DFT results

Q: What does HSE give for Hf substituting for Pb in PbO2 in Pnma (1 in 8) (remark: doubtful: it includes the strain energy of another functional's geometry)?
A: The substitutional energy is -8.57 eV.

Task: estimate the HSE result for Re substituting for Cu (ReCu) in Heusler TiCu2Al (site fraction 1/16) (remark: doubtful: it includes the strain energy of another functional's geometry).
Answer: substitutional energy -0.25 eV

Task: estimate the r²SCAN result for In substituting for Sr (InSr) in orthorhombic SrCuO2 (site fraction 1/8).
Answer: substitutional energy 4.09 eV

Q: What does r2SCAN+rVV10 give for Sb substituting for Ge (SbGe) in GeAs2Te4 in #166 (site fraction 1/4)?
A: The substitutional energy is 0.45 eV.

Q: What does SevenNet-l3i5 (machine-learned potential) give for Ge substituting for Al (GeAl) in GdAlO3 perovskite in #62 (site fraction 1/8)?
A: The substitutional energy is 5.30 eV.

Q: What does r²SCAN give for Cu substituting for Fe in Mn3FeB4 in Pm (1 in 4) (remark: doubtful)?
A: The substitutional energy is 1.64 eV.

Q: What does GGA-PBEsol give for Br substituting for O in Ba2SrSeO6 in Fm-3m (1 in 24)?
A: The substitutional energy is 3.78 eV.

Q: What does BEEF-vdW give for W substituting for Mg (WMg) in Mg2C3 in #12 (site fraction 1/16) (remark: doubtful: the cell isn't fully relaxed)?
A: The substitutional energy is 3.24 eV.

Q: What does HSE give for S substituting for Br (SBr) (4-fold site) in TlSnBr3 in #63 (site fraction 1/18) (remark: doubtful: it includes the strain energy of another functional's geometry)?
A: The substitutional energy is 1.68 eV.

Q: What does r²SCAN give for Cd substituting for Zn (CdZn) in RuZn4 in #87 (site fraction 1/20)?
A: The substitutional energy is 0.66 eV.

Task: estimate the r2SCAN+D3(BJ)+SOC result for Si substituting for Ge (SiGe) in TiGeO4 in #18 (site fraction 1/8) (remark: doubtful: the cell isn't fully relaxed).
Answer: substitutional energy -2.80 eV

Q: What does HSE give for Cl substituting for Se (ClSe) (site 2 of 2) in Mg2Cd2Se3Te in #5 (site fraction 1/12) (remark: doubtful: it includes the strain energy of another functional's geometry)?
A: The substitutional energy is 1.02 eV.

Q: What does PBEsol+D3(BJ) give for Hf substituting for U (HfU) in U3As4 in #220 (site fraction 1/12) (remark: doubtful: it includes the strain energy of another functional's geometry)?
A: The substitutional energy is -0.73 eV.

Q: What does r²SCAN give for Cl substituting for N (ClN) in BaPdN in #131 (site fraction 1/8) (remark: doubtful)?
A: The substitutional energy is -1.20 eV.

Task: estimate the SevenNet-l3i5 (machine-learned potential) result for Sn substituting for Zr (SnZr) (site 3 of 3) in HfZr5N5 in #2 (site fraction 1/15).
Answer: substitutional energy 4.15 eV

Task: estimate the SevenNet-l3i5 (machine-learned potential) result for Li substituting for Pd (LiPd) (next to 8 Pd and 4 Pt) in Pt2Pd3 in #139 (site fraction 1/15).
Answer: substitutional energy -1.31 eV